When the reaction O-H* + CoCp2 → O-Co(C5H5)* + CpH (CoCp2 = bis(cyclopentadienyl)cobalt) at a full inhibitor layer of bis(dimethylamino)dimethylsilane (bound by SiMe2(NMe2)2 + H* → SiC4H12N* + C2H7N; 2.1 per nm²), less one molecule per cell, on amorphous SiO2 with 4.1×10¹⁴ OH/cm² (1.45 nm² periodic slab, gas held at 10 Pa) is calculated with transition-state theory on r2SCAN+rVV10 (remark: not checked against measurements; from a constrained structure, not a true saddle; one patch of a glass that a learned potential made; the reference layer relaxed to a lower form; the slab has a lower form; with estimated vibrations), the common logarithm of the net per-site reaction rate in s⁻¹ at 150 °C, competition from other reactions ignored is -10.0, the common logarithm of the net per-site reaction rate in s⁻¹ at 250 °C, competition from other reactions ignored is -8.3 and the common logarithm of the net per-site reaction rate in s⁻¹ at 350 °C, competition from other reactions ignored is -7.1.

We ran transition-state theory on r2SCAN+rVV10 on the reaction [C4H7O]* + Ru(EtCp)2 → EtCp* + [C4H7O]Ru(EtCp)* (Ru(EtCp)2 = bis(ethylcyclopentadienyl)ruthenium) at a full inhibitor layer of butanal (bound by butanal → C4H7O* + ½ H2; 5.6 per nm²), less one molecule per cell, on bare TiN(100) slab (1.78 nm² periodic slab, gas held at 10 Pa) (remark: not checked against measurements; from a constrained structure, not a true saddle; the final products' energy is unknown; with estimated vibrations) and found that its common logarithm of the net per-site reaction rate in s⁻¹ at 150 °C, competition from other reactions ignored is -44.0, its common logarithm of the net per-site reaction rate in s⁻¹ at 250 °C, competition from other reactions ignored is -35.8 and its common logarithm of the net per-site reaction rate in s⁻¹ at 350 °C, competition from other reactions ignored is -30.2.

When the reaction Hf(NMe2)4 → C8H23HfN4* + H* (by C-H scission; Hf(NMe2)4 = tetrakis(dimethylamido)hafnium) at a full inhibitor layer of acetylacetone (enol) (bound by Hacac → C5H7O2* + ½ H2; 2.7 per nm²), less one molecule per cell, on bare W(110) surface (1.48 nm² periodic slab, gas held at 10 Pa) is calculated with transition-state theory on r2SCAN+rVV10 (remark: not checked against measurements; assumes that the H is carried off; with estimated vibrations), the common logarithm of the net per-site reaction rate in s⁻¹ at 150 °C, competition from other reactions ignored is 0.7, the common logarithm of the net per-site reaction rate in s⁻¹ at 250 °C, competition from other reactions ignored is -0.7 and the common logarithm of the net per-site reaction rate in s⁻¹ at 350 °C, competition from other reactions ignored is -1.7.

When the reaction [CH3S]* + HfCp(NMe2)3 → NMe2* + [CH3S]Hf(C5H5)(NMe2)2 (HfCp(NMe2)3 = (cyclopentadienyl)tris(dimethylamido)hafnium) at a full inhibitor layer of methanethiol (bound by MeSH + OH* → CH3S* + H2O; 3.3 per nm²) on amorphous HfO2 with 6.7×10¹⁴ OH/cm² (1.19 nm² periodic slab, gas held at 10 Pa) is calculated with transition-state theory on rev-vdW-DF2//r2SCAN+rVV10 (remark: not checked against measurements; from a constrained structure, not a true saddle; one patch of a glass that a learned potential made; the true top may be higher; with estimated vibrations), the common logarithm of the net per-site reaction rate in s⁻¹ at 150 °C, competition from other reactions ignored is -4.4, the common logarithm of the net per-site reaction rate in s⁻¹ at 250 °C, competition from other reactions ignored is -4.9 and the common logarithm of the net per-site reaction rate in s⁻¹ at 350 °C, competition from other reactions ignored is -5.3.